formula; space group; case; method; remark; result
orthorhombic Fe2CoPt3; Cmmm, orthorhombic; -; PBEsol; -; "polycrystalline longitudinal elastic wave velocity vl 4.957 km s⁻¹; transverse elastic wave velocity in the polycrystal 2.674 km s⁻¹; ΘD (elastic) 375.2 K"
Cs4AuBr3; Cmmm; Te substituting for Br (site 1 of 2), 1 in 12; LC-ωPBE; -; net spin magnetization integrated over the cell 1 Bohr magnetons
Ga2Al3As3Sb2; I-4m2; (100) surface, 8.3 Å film; LDA; -; ionization potential (IP) 4.9 eV
monoclinic PbCd3S4; Cm, monoclinic; -; PET-MAD-S 1.6 (machine-learned potential); -; ΔEf -0.7 eV per atom
tetragonal Si3Ge2Sn; I-4m2, tetragonal; neutral V_Sn center, 30-atom simulation cell, with respect to the elemental phases; PBEsol; -; energy of formation 1.2 eV
monoclinic KCN5O2; Cc, monoclinic; -; LDA; doubtful: it includes the strain energy of another functional's geometry; ΔEf -0.6 eV per atom
cubic UCo; I213, cubic; Ni_Co center, on 1 of 16 sublattice sites; r2SCAN+rVV10; -; energy of substitution 0.0 eV
rhombohedral Pt2Te3; R-3m, rhombohedral; Ga_Pt center (next to 6 Te), doped with 25% gallium; PBEsol; -; near-Fermi-level density of states (DOS, window half-width ≈ 0.4 eV) 0.427 states/eV per atom